Computed values

wurtzite GaN [P6_3mc], vacant N site paired with an As dopant on a N site, charge +3, atom: Ga with 2 N at 1.86 Å and 1 As at 2.24 Å, 2.2 Å from the defect by HSE06 ΔSCF on r2SCAN geometries (remark: such values missed their lab check, which had only other elements) -> core-level Ga 2p binding-energy shift (relative to the perfect crystal) 1.83 eV
gaseous TaI2⁺, triplet, cation of: tantalum diiodide by B2GP-PLYP-D3(BJ)//ωB97X-D3(BJ) (remark: the singlet is spin-contaminated, so the true gap is probably about twice this) -> electronic energy of the singlet relative to the triplet 0.19 eV
gaseous Pb(OH)4, name: tetrahydroxolead by CCSD(T)//ωB97X-D3(BJ) (remark: not checked against measurements) -> vertical ionization energy 11.28 eV, adiabatic ionization energy 10.38 eV, vertical electron affinity 1.34 eV, adiabatic electron affinity 2.14 eV, anion vertical detachment energy 3.29 eV
V2AlC [P63/mmc], Cu on C's site by RPBE on r2SCAN geometries (remark: not checked against measurements) -> solution energy (against bulk Cu and diamond) 5.68 eV
lone palladium (Pd) atom on free-standing monolayer h-BN with a six-atom vacancy (one ring) singly H-terminated at each of 6 rim atoms by rev-vdW-DF2 on r2SCAN+rVV10 geometries (remark: not checked against measurements; leaving the opening costs more) -> barrier to pass through the sheet from where it lands 0.02 eV
3C-SiC [F-43m], Cd dopant on a C site, q = +1, S = 3/2, without phonon–carrier scattering, n_def = 1×10²⁰ cm⁻³ by HSE06 (partly with r2SCAN force constants) + T-matrix and Boltzmann transport (remark: the same calculation in r2SCAN missed its lab check on dopants that give free carriers; the defect's scattering is probably a little low; leaves out scattering by the defect's spin or reorientation; may not be converged in the phonon mesh; from a small supercell, whose images affect the defect strongly) -> lattice thermal conductivity at 300 K (free paths limited by boundaries to 20 nm) 29.3 W/(m K), lattice thermal conductivity at 300 K (free paths limited by boundaries to 100 nm) 63.6 W/(m K), lattice thermal conductivity at 300 K (free paths limited by boundaries to 1000 nm) 106 W/(m K)
aqueous cleavage of the Si-H bond of Si-H at a corner of a ten-atom cage cut from silicon and capped with H, as on a (111) face (a cluster model of silicon) by OH⁻, 3 additional explicit water molecules, 1 M etchant, associative mechanism by ωB97M-V/C-PCM//B3LYP-D4 (remark: this method missed its lab check; the change with temperature is unreliable) -> log10 of the Eyring rate per bond in s⁻¹ (80 °C, 1 mol/L of etchant) -2.2
Al3Sc [Pm-3m], He interstitial migration, at the highest-energy saddle point for 3D diffusion, He coordinated by 1 Sc and 2 Al by DFT-r2SCAN -> shortest He-Sc distance 1.72 Å, shortest He-Al distance 2.13 Å, distance of He from the nearest ideal Sc site 1.42 Å, length of He's hop 0.95 Å
reaction Ru(EtCp)2* → Ru(cyclo[C(CHCH3)CHCHCHCH])(EtCp)* + H* on Al-terminated RuAl(100) by harmonic transition-state theory on r2SCAN+rVV10//rev-vdW-DF2 (remark: the same calculation in rev-vdW-DF2 missed its lab check on barriers) -> log10 of the forward rate constant in s⁻¹ (200 °C) 1.1, log10 of the forward rate constant in s⁻¹ (300 °C) 3.1, log10 of the forward rate constant in s⁻¹ (400 °C) 4.5, log10 of the reaction probability per collision from the gas (300 °C) -7.9
gas-phase reaction SiMe3(OMe) + H2O → SiMe3(OH) + MeOH by ωB97M(2)//PBE0-D3(BJ) (remark: not checked against measurements; the barrier from the reactants' complex may be much higher) -> activation enthalpy at 298 K (one step, from separated reactants) 124.4 kJ/mol
clean InP(110), Cl atom (bonded to In of the surface) of reacted Cl2 (split into Cl (on In) and Cl (on P)), at a coverage of 0.68/nm² by r2SCAN ΔSCF on r2SCAN+rVV10 geometries (remark: its lab check passed, but had no case like this; other products may be lower) -> core-level Cl 2p3/2 binding energy (from the vacuum level of the adsorbate-free surface, calibrated to one measured line) 202.52 eV
H-terminated Si(111) (one H per top-layer Si atom), surface Si atom (bonded to H and 3 Si; 1.0 Å below the adsorbate-free surface's top heavy atom) beside reacted H2O2 (split into 2 × OH (on Si)), at a coverage of 0.87/nm² by PBEsol ΔSCF on r2SCAN+rVV10 geometries (remark: other products may be lower) -> core-level Si 2p3/2 binding energy (from the vacuum level of the adsorbate-free surface, calibrated to one measured line) 104.16 eV, core-level Si 2p3/2 binding-energy shift (relative to the substrate's own line) 0.03 eV
p(2×1)-O/Mo(110) (0.5 ML, threefold hollow), C atom (bonded to 2 H and 2 C; one of 2 alike) of intact adsorbed butanal, at a coverage of 0.89/nm² by PBEsol ΔSCF on r2SCAN+rVV10 geometries (remark: its lab check passed, but had no case like this) -> core-level C 1s binding energy (from the Fermi level, calibrated to one measured line) 284.40 eV
bixbyite In2O3 [Ia-3], Sn on In's site next to interstitial O, charge +1, on the In site with 6 O at 2.13 to 2.23 Å, atom: Sn with 6 O at 2.02 to 2.15 Å, part of the defect by r2SCAN ΔSCF (remark: such values missed their lab check, which had only other elements) -> core-level Sn 3d binding-energy shift (relative to Sn on In's site at charge +1) -0.02 eV, initial-state part of the Sn 3d shift (relative to Sn on In's site at charge +1) -0.02 eV, final-state (screening) part of the Sn 3d shift (relative to Sn on In's site at charge +1) 0.00 eV
organosilicate glass (SiCOH) with one methyl group to three Si (modelled as Si30C10O55H30), one H2O molecule, at one cell's lowest site, centred 2.73 Å from the nearest atom of the undisturbed glass, closest contact H to O 2.15 Å by rev-vdW-DF2 on r2SCAN+rVV10 geometries (remark: not checked against measurements; the glass is a bond-switching model) -> solution energy (from the free gas, negative if bound) -0.50 eV
Σ29(423)[11-2] STGB in a bicrystal of fcc Au by RPBE (remark: the same calculation in r2SCAN missed its lab check) -> grain boundary energy 0.288 J/m²
reactant complex of the gas-phase protolysis MoH2Cp2 + HI → MoHCp2I + H2, in the singlet electronic state by ωB97X-D3(BJ) -> H-H distance (bond that the reaction forms) 1.64 Å, H-H Mayer bond order (bond that the reaction forms) 0.05
reaction Ni(dmap)2(g) + 2 SiH4(g) → NiSi2(s) + 2 CH3CHCHN(CH3)CH3(g) + 3 H2(g) + 2 H2O(g), dmap: 1-dimethylamino-2-propoxide by RPBE//rev-vdW-DF2 (remark: this method missed its lab check, putting depositions too far uphill) -> electronic reaction energy -1.97 eV, reaction free energy with each gas at 1 bar (200 °C) -5.14 eV, reaction free energy with each gas at 1 bar (300 °C) -5.77 eV, reaction free energy with each gas at 1 bar (400 °C) -6.41 eV
uncovered (0001) face of ruthenium, Cl atom (bonded to Mo, and to 2 Ru of the surface; one of 2 alike) of intact adsorbed MoCl5, at a coverage of 0.99/nm² by RPBE ΔSCF on r2SCAN+rVV10 geometries (remark: its lab check passed, but had no case like this) -> core-level Cl 2p3/2 binding energy (from the Fermi level, calibrated to one measured line) 198.87 eV
Pt [Fm-3m], O in an interstitial position, most stable position, O coordination: 4 Pt by DFT-r2SCAN (remark: run without spin, though r2SCAN would give the crystal moments; rough, from a coarse k-mesh) -> relaxation volume 13.2 Å³
SiClF3/Mo3Si(110) (Si-terminated) by r2SCAN+rVV10//rev-vdW-DF2 (remark: the same calculation in rev-vdW-DF2 missed its lab check) -> adsorption energy (negative if bound) -0.33 eV, formation energy (against HF(g), SiH4(g), HCl(g) and H2(g)) -5.31 eV
oxygen vacancy (V_O) in amorphous indium gallium zinc oxide with In:Ga:Zn = 2:3:1 by HISS (remark: a learned potential made the glass; not checked against measurements) -> standard deviation over samples of the transition level (+2/0, between each charge's most stable site) 0.11 eV
a stack of WS2, MoS2 and WS2 (bottom to top) in AbA BcB CbC stacking, sites lettered from the bottom, anions in capitals, strained to a common lattice by optB86b-vdW (remark: not checked against measurements) -> spacing between the facing atomic planes of layers 1 and 2 (from the bottom) 3.049 Å, spacing between the facing atomic planes of layers 2 and 3 (from the bottom) 3.067 Å
wurtzite AlN, C dopant on an Al site, charge 0, spin 1/2, about Cs symmetry, nucleus: N with 1 C at 1.49 Å and 3 Al at 1.94 to 2.00 Å, 1.49 Å from the atom with the most spin, mean of 2 alike by DFT-HSE06 -> net p spin on the atom (in its PAW sphere) 0.009 electrons